regular Si-Si bond with added NH near the interface of SiO2 on Si(001) (model 3), in the silicon, 1.6 Å away from interface 1 by r2SCAN (remark: one site in one model; shallow levels aren't counted; a lower structure may be missing) => stable charge state throughout the Si band gap 0.00 e